First-principles data

| compound | space group | case | method | remark | Zn–P nearest-neighbour bond length for charge 0 [Å] |
|---|---|---|---|---|---|
| cubic AlGa3P4 | P-43m | interstitial zinc atom, an ordered alloy | HSE06 hybrid DFT | the guest may have taken a host atom's site | 2.25 |